r2SCAN on HSE06 geometries predicts that the beryllium-carbon pair (BeAl–CN) in wurtzite AlN (charge +1, spin 1/2, about Cs symmetry, nucleus: Al with 3 N at 1.85 to 1.91 Å and 1 C at 2.23 Å, 2.23 Å from the atom with the most spin, mean of 2 alike) (remark: this charge is never the stable one; the isotropic part lacks core polarization) has an a$_{iso}$(²⁷Al) of 57.5 MHz and an axial part b of the aluminum-27 hyperfine interaction (A∥ = A$_{iso}$ + 2b) of 9.81 MHz.
DD-PBE0 on HSE06 geometries predicts that tantalum replacing aluminum (TaAl) in α-Al$_{2}$O$_{3}$ (charge +1, spin 1/2, about C1 symmetry, nucleus: Al with 6 O at 1.84 to 1.98 Å, 3.29 Å from the atom with the most spin) (remark: the isotropic part lacks core polarization) has an a$_{iso}$(²⁷Al) of 21.2 MHz and an axial part b of the aluminum-27 hyperfine interaction (A∥ = A$_{iso}$ + 2b) of 1.31 MHz.
DD-PBE0 on HSE06 geometries gives Al on Hf's site next to Si on Hf's site in HfO2 (Pca21) (charge 0, spin 1/2, about C1 symmetry, nucleus: Al with 5 O at 1.86 to 1.95 Å, part of the defect, 1.95 Å from the atom with the most spin) (remark: a lower, rearranged state exists; the electron may be partly the host's own; the isotropic part lacks core polarization) an a$_{iso}$(²⁷Al) of -25.9 MHz and an axial part b of the aluminum-27 hyperfine interaction (A∥ = A$_{iso}$ + 2b) of 0.83 MHz.